Simulation summary

Q: What does HSE06-D3(BJ)//r2SCAN+rVV10 give for the reaction Al* + 3 F* + 3 HCOOH(g) → Al vacancy + Al(HCOO)3(g) + 3 HF(g) at a top Al atom (originally bonded to 3 O and 3 F) on F-terminated α-Al2O3(0001) (15.3 F/nm²) (1.37 nm² cell) (remark: r2SCAN+rVV10 missed its lab check on which materials etch)?
A: The overall reaction energy per atom removed is 4.45 eV.

Q: What does ωB97M-V//r2SCAN+rVV10 give for the reaction Ga* + 3 F* + 3 SiCl4(g) → Ga vacancy + GaCl3(g) + 3 SiFCl3(g) at a top Ga atom (originally bonded to 3 F and 2 O) on fluorinated β-Ga2O3(010), with 11.6 F per nm² (1.37 nm² cell) (remark: r2SCAN+rVV10 missed its lab check on which materials etch; the surface is metastable, as it has a lower form)?
A: The overall reaction energy per atom removed is 2.15 eV.